Simulation summary

Task: estimate the PBEsol on HSE06 geometries result for the B_C-C_i associate in 4H-SiC [P6_3mc] (4H polytype, charge 0, spin 1/2, on the quasi-cubic site of C, about Cs symmetry, nucleus: C with 4 Si at 1.85 to 1.89 Å, 2.8 Å from the atom with the most spin, mean of 2 alike) (remark: this charge is never the stable one).
Answer: A_iso(¹³C) 16.3 MHz, dipolar ¹³C hyperfine coupling constant T (A∥ = a_iso + 2T) 1.56 MHz and net spin within the atom's Voronoi cell 0.018 electrons